- Sc4Co3Zn (P4/mmm), In substituting for Zn, 1 in 4: PET-OMat-S (machine-learned potential) substitution energy -0.02 eV
- monoclinic CsBiN (C2/m), C at the N position, 1 in 8: PBEsol substitution energy -0.02 eV